Computed values

PET-OMAD-S (machine-learned potential) gives the neutral point defect Vac_Ga (5-fold site) in CaIrGa3 (space group I4mm, #107) (25-atom supercell, elemental reference states) an E_form of 1.59 eV.